With HSE06 + Boltzmann transport with a constant mean free path, we obtain for Ba5Ga5Sn (space group P-6m2) (crystal structure from r2SCAN) (remark: the same calculation in r2SCAN missed its lab check; may not be converged) an initial slope dρ_H/dB of the ordinary Hall resistivity for B ∥ a at 295 K (negative if electron-like) of 15.2 ×10⁻¹⁰ m³/C, an ordinary Hall resistivity per unit field ρ_H/B at 295 K for weak B along c (negative for electron-like conduction) of -2.77 ×10⁻¹⁰ m³/C and a low-field ordinary Hall constant at 295 K, averaged over field directions (positive if hole-like) of 9.19 ×10⁻¹⁰ m³/C. Calculations on SrZn5 (space group P6/mmm) (crystal structure from r2SCAN) with HSE06 + Boltzmann transport with a constant relaxation time (remark: the same calculation in r2SCAN missed its lab check on Hall coefficients for a constant mean free path) yield an initial slope dρ_H/dB of the ordinary Hall resistivity for B ∥ a at 295 K (negative if electron-like) of 0.328 ×10⁻¹⁰ m³/C, an ordinary Hall resistivity per unit field ρ_H/B at 295 K for weak B along c (negative for electron-like conduction) of 0.866 ×10⁻¹⁰ m³/C and a low-field ordinary Hall constant at 295 K, averaged over field directions (positive if hole-like) of 0.507 ×10⁻¹⁰ m³/C. Calculations on Heusler Rh2CuSn (space group Fm-3m) (crystal structure from r2SCAN) with LAK + Boltzmann transport with a constant relaxation time (remark: the same calculation in r2SCAN missed its lab check on Hall coefficients for a constant mean free path) yield an ordinary R_H at 295 K (low-field limit, negative if electron-like) of 3.21 ×10⁻¹⁰ m³/C. With r²SCAN + Boltzmann transport with a constant relaxation time, we obtain for Sr3Al2Ge2 (space group Immm) (r2SCAN-relaxed structure, a < b < c) (remark: this method missed its lab check on Hall coefficients for a constant mean free path; so anisotropic that a polycrystal's value can lie far from the mean) an initial slope dρ_H/dB of the ordinary Hall resistivity for B ∥ a at 295 K (negative if electron-like) of 7.74 ×10⁻¹⁰ m³/C, an ordinary low-field Hall coefficient R_H for B ∥ b at 295 K (negative for electrons) of 0.942 ×10⁻¹⁰ m³/C, an ordinary Hall resistivity per unit field ρ_H/B at 295 K for weak B along c (negative for electron-like conduction) of 5.76 ×10⁻¹⁰ m³/C and a low-field ordinary Hall constant at 295 K, averaged over field directions (positive if hole-like) of 4.82 ×10⁻¹⁰ m³/C. Calculations on Mg2Pb (space group Pnma) (r2SCAN structure, axes b < a < c) with r²SCAN + spin-orbit coupling + Boltzmann transport with a constant relaxation time (remark: the same calculation in r2SCAN missed its lab check on Hall coefficients for a constant mean free path; a component's sign depends on the scattering that is assumed) yield an initial slope dρ_H/dB of the ordinary Hall resistivity for B ∥ a at 295 K (negative if electron-like) of -7.35 ×10⁻¹⁰ m³/C, an ordinary low-field Hall coefficient R_H for B ∥ b at 295 K (negative for electrons) of -21.8 ×10⁻¹⁰ m³/C, an ordinary Hall resistivity per unit field ρ_H/B at 295 K for weak B along c (negative for electron-like conduction) of -11.7 ×10⁻¹⁰ m³/C and a low-field ordinary Hall constant at 295 K, averaged over field directions (positive if hole-like) of -13.6 ×10⁻¹⁰ m³/C. Calculations on Sr2N (space group R-3m) (crystal structure from r2SCAN) with r²SCAN + Boltzmann transport with a constant mean free path (remark: this method missed its lab check; without dispersion, so weakly bound layers or chains may lie too far apart; so anisotropic that a polycrystal's value can lie far from the mean) yield an initial slope dρ_H/dB of the ordinary Hall resistivity for B ∥ a at 295 K (negative if electron-like) of -3.21 ×10⁻¹⁰ m³/C, an ordinary Hall resistivity per unit field ρ_H/B at 295 K for weak B along c (negative for electron-like conduction) of -5.42 ×10⁻¹⁰ m³/C and a low-field ordinary Hall constant at 295 K, averaged over field directions (positive if hole-like) of -3.95 ×10⁻¹⁰ m³/C. Calculations on L12 Pd3Sn (space group Pm-3m) (r2SCAN structure) with r²SCAN + spin-orbit coupling + Boltzmann transport with a constant mean free path (remark: the same calculation in r2SCAN missed its lab check) yield an ordinary R_H at 295 K (low-field limit, negative if electron-like) of 44.0 ×10⁻¹⁰ m³/C. With PBEsol + Boltzmann transport with a constant relaxation time, we obtain for bcc Cs (crystal structure from r2SCAN) (remark: the same calculation in r2SCAN missed its lab check on Hall coefficients for a constant mean free path) an ordinary R_H at 295 K (low-field limit, negative if electron-like) of -6.98 ×10⁻¹⁰ m³/C. With r²SCAN + Boltzmann transport with a constant relaxation time, we obtain for B19 MoIr (space group Pmma) (r2SCAN structure, axes b < a < c) (remark: this method missed its lab check on Hall coefficients for a constant mean free path) an initial slope dρ_H/dB of the ordinary Hall resistivity for B ∥ a at 295 K (negative if electron-like) of 2.14 ×10⁻¹⁰ m³/C, an ordinary low-field Hall coefficient R_H for B ∥ b at 295 K (negative for electrons) of 2.68 ×10⁻¹⁰ m³/C, an ordinary Hall resistivity per unit field ρ_H/B at 295 K for weak B along c (negative for electron-like conduction) of 1.28 ×10⁻¹⁰ m³/C and a low-field ordinary Hall constant at 295 K, averaged over field directions (positive if hole-like) of 2.04 ×10⁻¹⁰ m³/C. With PBEsol + Boltzmann transport with a constant relaxation time, we obtain for TaSe3 (space group P21/m) (DFT-r2SCAN optimised structure, b_0 < a_0 < c_0) (remark: the same calculation in r2SCAN missed its lab check on Hall coefficients for a constant mean free path; without dispersion, so weakly bound layers or chains may lie too far apart; the mean Hall coefficient's sign depends on the scattering that is assumed; so anisotropic that a polycrystal's value can lie far from the mean) a low-field ordinary Hall constant at 295 K, averaged over field directions (positive if hole-like) of 24.6 ×10⁻¹⁰ m³/C. With HSE06 + Boltzmann transport with a constant relaxation time, we obtain for CaRh2Ge2 (space group I4/mmm) (crystal structure from r2SCAN) (remark: the same calculation in r2SCAN missed its lab check on Hall coefficients for a constant mean free path; the mean Hall coefficient's sign depends on the scattering that is assumed) an initial slope dρ_H/dB of the ordinary Hall resistivity for B ∥ a at 295 K (negative if electron-like) of 3.75 ×10⁻¹⁰ m³/C, an ordinary Hall resistivity per unit field ρ_H/B at 295 K for weak B along c (negative for electron-like conduction) of -0.839 ×10⁻¹⁰ m³/C and a low-field ordinary Hall constant at 295 K, averaged over field directions (positive if hole-like) of 2.22 ×10⁻¹⁰ m³/C. With r²SCAN + spin-orbit coupling + Boltzmann transport with a constant relaxation time, we obtain for Bi2PdO4 (space group I4cm) (crystal structure from r2SCAN) (remark: the same calculation in r2SCAN missed its lab check on Hall coefficients for a constant mean free path; it has a gap, or nearly one, in some functional, so may be no metal) an initial slope dρ_H/dB of the ordinary Hall resistivity for B ∥ a at 295 K (negative if electron-like) of 16.6 ×10⁻¹⁰ m³/C, an ordinary Hall resistivity per unit field ρ_H/B at 295 K for weak B along c (negative for electron-like conduction) of -55.1 ×10⁻¹⁰ m³/C and a low-field ordinary Hall constant at 295 K, averaged over field directions (positive if hole-like) of -7.29 ×10⁻¹⁰ m³/C. With PBEsol + Boltzmann transport with a constant relaxation time, we obtain for Ru9Zn7Sb8 (space group Fm-3m) (crystal structure from r2SCAN) (remark: the same calculation in r2SCAN missed its lab check on Hall coefficients for a constant mean free path; the mean Hall coefficient's sign depends on the scattering that is assumed) an ordinary R_H at 295 K (low-field limit, negative if electron-like) of -0.841 ×10⁻¹⁰ m³/C. With LAK + Boltzmann transport with a constant mean free path, we obtain for LuNiGa2 (space group Cmcm) (relaxed using the r2SCAN functional, a the shortest axis and b the longest) (remark: the same calculation in r2SCAN missed its lab check) an initial slope dρ_H/dB of the ordinary Hall resistivity for B ∥ a at 295 K (negative if electron-like) of 2.04 ×10⁻¹⁰ m³/C, an ordinary low-field Hall coefficient R_H for B ∥ b at 295 K (negative for electrons) of 6.41 ×10⁻¹⁰ m³/C, an ordinary Hall resistivity per unit field ρ_H/B at 295 K for weak B along c (negative for electron-like conduction) of 2.63 ×10⁻¹⁰ m³/C and a low-field ordinary Hall constant at 295 K, averaged over field directions (positive if hole-like) of 3.69 ×10⁻¹⁰ m³/C. With LAK + Boltzmann transport with a constant mean free path, we obtain for LiPtIn2 (space group Fm-3m) (crystal structure from r2SCAN) (remark: the same calculation in r2SCAN missed its lab check) an ordinary R_H at 295 K (low-field limit, negative if electron-like) of 2.49 ×10⁻¹⁰ m³/C. With r²SCAN + spin-orbit coupling + Boltzmann transport with a constant relaxation time, we obtain for Y4C5 (space group Pbam) (geometry optimized at the r²SCAN level, axis convention c < a < b) (remark: the same calculation in r2SCAN missed its lab check on Hall coefficients for a constant mean free path) an initial slope dρ_H/dB of the ordinary Hall resistivity for B ∥ a at 295 K (negative if electron-like) of -3.87 ×10⁻¹⁰ m³/C, an ordinary low-field Hall coefficient R_H for B ∥ b at 295 K (negative for electrons) of -3.72 ×10⁻¹⁰ m³/C, an ordinary Hall resistivity per unit field ρ_H/B at 295 K for weak B along c (negative for electron-like conduction) of 11.4 ×10⁻¹⁰ m³/C and a low-field ordinary Hall constant at 295 K, averaged over field directions (positive if hole-like) of 1.28 ×10⁻¹⁰ m³/C. With r²SCAN + spin-orbit coupling + Boltzmann transport with a constant mean free path, we obtain for HfRhGe (space group P-62m) (crystal structure from r2SCAN) (remark: the same calculation in r2SCAN missed its lab check) an initial slope dρ_H/dB of the ordinary Hall resistivity for B ∥ a at 295 K (negative if electron-like) of 2.20 ×10⁻¹⁰ m³/C, an ordinary Hall resistivity per unit field ρ_H/B at 295 K for weak B along c (negative for electron-like conduction) of 7.05 ×10⁻¹⁰ m³/C and a low-field ordinary Hall constant at 295 K, averaged over field directions (positive if hole-like) of 3.82 ×10⁻¹⁰ m³/C. With PBEsol + Boltzmann transport with a constant relaxation time, we obtain for Hf3AlN (space group Cmcm) (r2SCAN structure, axes a < c < b) (remark: the same calculation in r2SCAN missed its lab check on Hall coefficients for a constant mean free path; so anisotropic that a polycrystal's value can lie far from the mean) an initial slope dρ_H/dB of the ordinary Hall resistivity for B ∥ a at 295 K (negative if electron-like) of 11.2 ×10⁻¹⁰ m³/C, an ordinary low-field Hall coefficient R_H for B ∥ b at 295 K (negative for electrons) of 0.692 ×10⁻¹⁰ m³/C, an ordinary Hall resistivity per unit field ρ_H/B at 295 K for weak B along c (negative for electron-like conduction) of -3.00 ×10⁻¹⁰ m³/C and a low-field ordinary Hall constant at 295 K, averaged over field directions (positive if hole-like) of 2.96 ×10⁻¹⁰ m³/C. Calculations on Sr2Pd2Al (space group Fdd2) (geometry optimized at the r²SCAN level, axis convention c < a < b) with r²SCAN + Boltzmann transport with a constant relaxation time (remark: this method missed its lab check on Hall coefficients for a constant mean free path; the mean Hall coefficient's sign depends on the scattering that is assumed) yield an initial slope dρ_H/dB of the ordinary Hall resistivity for B ∥ a at 295 K (negative if electron-like) of -7.31 ×10⁻¹⁰ m³/C, an ordinary low-field Hall coefficient R_H for B ∥ b at 295 K (negative for electrons) of -2.96 ×10⁻¹⁰ m³/C, an ordinary Hall resistivity per unit field ρ_H/B at 295 K for weak B along c (negative for electron-like conduction) of -12.8 ×10⁻¹⁰ m³/C and a low-field ordinary Hall constant at 295 K, averaged over field directions (positive if hole-like) of -7.71 ×10⁻¹⁰ m³/C. Calculations on D024 TiPd3 (space group P63/mmc) (crystal structure from r2SCAN) with HSE06 + Boltzmann transport with a constant mean free path (remark: the same calculation in r2SCAN missed its lab check) yield an initial slope dρ_H/dB of the ordinary Hall resistivity for B ∥ a at 295 K (negative if electron-like) of 0.474 ×10⁻¹⁰ m³/C, an ordinary Hall resistivity per unit field ρ_H/B at 295 K for weak B along c (negative for electron-like conduction) of 24.4 ×10⁻¹⁰ m³/C and a low-field ordinary Hall constant at 295 K, averaged over field directions (positive if hole-like) of 8.44 ×10⁻¹⁰ m³/C. With LAK + Boltzmann transport with a constant mean free path, we obtain for Mg3Ru2 (space group P4132) (crystal structure from r2SCAN) (remark: the same calculation in r2SCAN missed its lab check; the mean Hall coefficient's sign depends on the scattering that is assumed) an ordinary R_H at 295 K (low-field limit, negative if electron-like) of 1.91 ×10⁻¹⁰ m³/C. Calculations on NbNiB2 (space group Pnma) (r2SCAN structure, axes b < a < c) with LAK + Boltzmann transport with a constant relaxation time (remark: the same calculation in r2SCAN missed its lab check on Hall coefficients for a constant mean free path; so anisotropic that a polycrystal's value can lie far from the mean) yield an initial slope dρ_H/dB of the ordinary Hall resistivity for B ∥ a at 295 K (negative if electron-like) of -13.5 ×10⁻¹⁰ m³/C, an ordinary low-field Hall coefficient R_H for B ∥ b at 295 K (negative for electrons) of 4.06 ×10⁻¹⁰ m³/C, an ordinary Hall resistivity per unit field ρ_H/B at 295 K for weak B along c (negative for electron-like conduction) of 0.583 ×10⁻¹⁰ m³/C and a low-field ordinary Hall constant at 295 K, averaged over field directions (positive if hole-like) of -2.96 ×10⁻¹⁰ m³/C. With LAK + Boltzmann transport with a constant relaxation time, we obtain for Zr9Ni11 (space group I4/m) (crystal structure from r2SCAN) (remark: the same calculation in r2SCAN missed its lab check on Hall coefficients for a constant mean free path) an initial slope dρ_H/dB of the ordinary Hall resistivity for B ∥ a at 295 K (negative if electron-like) of 2.23 ×10⁻¹⁰ m³/C, an ordinary Hall resistivity per unit field ρ_H/B at 295 K for weak B along c (negative for electron-like conduction) of 9.21 ×10⁻¹⁰ m³/C and a low-field ordinary Hall constant at 295 K, averaged over field directions (positive if hole-like) of 4.55 ×10⁻¹⁰ m³/C. Calculations on NaTl (space group Fd-3m) (crystal structure from r2SCAN) with PBEsol + Boltzmann transport with a constant relaxation time (remark: the same calculation in r2SCAN missed its lab check on Hall coefficients for a constant mean free path; the lattice has imaginary phonons at 295 K in one or more functionals) yield an ordinary R_H at 295 K (low-field limit, negative if electron-like) of -1.74 ×10⁻¹⁰ m³/C.